We ran RPBE ΔSCF on r²SCAN+rVV10 geometries on distorted cubic TaN(100) without adsorbates (remark: its lab check passed, but had no case like this; the thin slab distorts; the surface is metastable, as it has a lower form; its calibration, in a metal, may not carry over) and found that its tantalum 4f7/2 photoemission binding energy E_b of the bulk interior line, on a Fermi-referenced scale anchored to one measured line is 23.92 eV.